Simulation summary

HF2⁻-mediated Ga–O bond scission in the Ga2O3 model cluster GaCl2(H2O)-OGa(OH)2(H2O) in water, with 3 extra explicit water molecules and 1 M etchant, route where the new group first attaches to the metal
functional: ωB97M-V/C-PCM//B3LYP-D4
remark: this method missed its lab check; the change with temperature is unreliable; another path, with a much lower barrier, may be taken instead; the metal has fewer neighbors than in many solids, so may react far more easily than its film; the metal may hold too few waters; ωB97M-V's barriers on metals are below measured ones; forms with a further bridge, which can be much lower, were left out
log10 of the pseudo-first-order Eyring rate constant per bond in s⁻¹ at 80 °C and 1 mol/L etchant: 6.4

diamond-cubic Ge (space group Fd-3m), In on Ge's site next to a vacancy of Ge, at the measured lattice, charge -3, atom: Ge with 3 Ge at 2.46 to 2.49 Å and 1 In at 2.83 Å, 2.2 Å from the defect
functional: r2SCAN
Ge Bader charge q (ground state): -0.08 e
Bader charge difference Δq of Ge (defective minus pristine crystal): -0.08 e

Ir(C2H4)2Cp adsorbed on Ir(111) precovered with 5.6 CO per nm², 1.61 nm² cell
functional: optB88-vdW//rev-vdW-DF2
remark: the same calculation in rev-vdW-DF2 missed its lab check on clean surfaces
formation energy (against Ir(C2H4)2Cp(g)): -1.13 eV
change in adsorption energy relative to the clean surface (positive = weaker binding): -0.01 eV

RhSi (space group Pnma, orthorhombic), freestanding nanowire (growth direction [100], diameter 0.61 nm), 12 atoms/cell, cell formula Rh6Si6
functional: RPBE on rescaled r²SCAN geometries
remark: this method missed its lab check on elements' work functions
electron work function: 4.50 eV